With DFT-r2SCAN, we obtain for Al₂Ca₃As₄ (space group C2/c, no. 15) (species: As) an energy to give off solid As of 1.46 eV per As atom and a mass that the first step gives off as As of 15.8 %.